| Compound | Space group | Case | Theory | Remark | Result | observed |
|---|---|---|---|---|---|---|
| Li4Pm2TlAl | R-3m | - | r2SCAN | - | enthalpy of formation -0.3 eV atom⁻¹ | - |
| Co4NiIr5 | R3m | - | r2SCAN | the magnetic order is undecided | maximum local moment m_max 2.14 μ_B; volume magnetization μ_0M 0.00 T; modulus of the electron spin polarization P(E_F) 0.00 %; energy of the lowest non-ferromagnetic order relative to the ferromagnetic state -6 meV per magnetic atom | - |
| TaNbSi₂N₆ | No. 60 | - | r2SCAN | - | net spin moment 0.0 μ_B/atom | - |
| U₂Co₂Al | No. 127 | - | r2SCAN | - | maximum local moment m_max 1.59 μ_B; volume magnetization μ_0M 0.42 T; modulus of the electron spin polarization P(E_F) 11 % | - |
| FeO₂ | No. 122 | - | r2SCAN | - | density 3.28 g/cm³; formation energy with respect to competing phases 245 meV per atom; cohesive energy E_c 4.61 eV atom⁻¹ | - |
| LaNbO₃ | No. 1 | - | r2SCAN | - | mean atomic volume 14 Å³/atom | - |
| Fe₄Rh₃Ir₉ (111) surface | No. 123 | - | r2SCAN | - | surface energy σ 2.9 J m⁻² | - |
| Li₃CoH₆ | No. 12 | - | r2SCAN | the crystal is unstable | reaction energy for H₂ evolution 0.55 eV per molecule | - |
| Mg₃GeO₅ | No. 166 | - | r2SCAN | - | density 4.11 g/cm³; formation energy with respect to competing phases 9 meV per atom; cohesive energy E_c 5.23 eV atom⁻¹ | - |
| YGeO₃ | No. 162 | - | r2SCAN | - | net spin moment 0.0 μ_B/atom | - |
| Pb₂InGaTe₅ | No. 8 | - | r2SCAN+rVV10 | - | mean atomic volume 35 Å³/atom | - |
| Pb₂RuO₄ | No. 135 | - | r2SCAN | - | density 8.30 g/cm³; formation energy with respect to competing phases 26 meV per atom; cohesive energy E_c 4.54 eV atom⁻¹ | - |
| CuGa2VN4 | Pmn21 | - | r2SCAN | - | density 5.73 g/cm³; formation energy with respect to competing phases 152 meV per atom; cohesive energy E_c 4.69 eV atom⁻¹ | - |
| Ba2NiPdO4 | P21/m | - | HSE06 | - | calculated minimum direct band gap 3.47 eV | - |
| FeF₃ | No. 194 | - | r2SCAN+U | - | enthalpy of formation -2.5 eV atom⁻¹ | FeF3 (D0_12, R-3c): formation enthalpy = -1041.8 kJ/mol, or -2.6994 eV/atom (298 K) |
| Mg₄Hf₃VN₈ | No. 166 | double counting: fixed, bands: pbesol, kelvin: 600 | PBEsol+DMFT at 600 K with a fixed double counting, paramagnetic | - | paramagnetic DMFT band gap 0.0 eV; mass renormalisation factor within DMFT 1.88; DMFT Sommerfeld coefficient C_el/T per formula unit 26.5 mJ/(mol K²); largest long-lived local moment of the paramagnet along a single axis from dynamical mean-field theory 0.86 μ_B; largest equal-time local moment ⟨m_z²⟩^(1/2) from dynamical mean-field theory (DMFT) 1.75 μ_B | - |
| Mg₁₉SbCN₉S₂ (101̄0) surface | No. 194 | - | r2SCAN | - | work function φ 3.5 eV | - |
| TiCoPd2 | P4/mmm | double counting: fixed, bands: r2scan, kelvin: 600 | r2SCAN+DMFT at 600 K with a fixed double counting | - | share of the density of states projected onto magnetic ions at the poorer gap edge in dynamical mean-field theory (0 if there is no gap or a wide band sets it) 0.00 % | - |
| Cu2MnWTe5 | P-421m | transition: Curie | HSE06 fit to orders | - | mean-field estimate of the Curie point from J_ij fitted to HSE06 spin-configuration energies 1260 K; paramagnetic Curie temperature θ_p by energy-mapping analysis with HSE06 -2140 K; magnon bandwidth W from a fit to HSE06 energies of magnetic configurations 130 meV | - |
| LiFeAlH₆ | No. 149 | - | r2SCAN | - | density 2.30 g/cm³; cohesive energy E_c 2.86 eV atom⁻¹ | - |
| BaZr₂F₁₀ | No. 15 | - | r2SCAN | - | enthalpy of formation -4.1 eV atom⁻¹ | - |
| BaLaMnF₇ | No. 4 | - | r2SCAN+U | - | mean atomic volume 15 Å³/atom | - |
| AgNiPd3Se4 | P21 | (100) surface, no spin | r2SCAN | - | surface energy σ 0.7 J m⁻² | - |
| In₂SbTe₂ | No. 164 | - | r2SCAN+rVV10 | - | density 6.66 g/cm³; formation energy with respect to competing phases 176 meV per atom; cohesive energy E_c 2.79 eV atom⁻¹; density of states at the Fermi level 0.51 per eV per atom | - |